Simulation summary

Q: What does r2SCAN+rVV10 give for hydroxylated α-Al2O3(0001) (15.3 bridging OH per nm²) with adsorbed NF2 (not dissociated, surface concentration 0.73E14 cm-2)?
A: The closest-contact distance between adsorbate N and surface O atoms not bonded to each other is 2.79 angstrom and the largest change in d(F–N) from the free to the adsorbed molecule is 0.008 angstrom.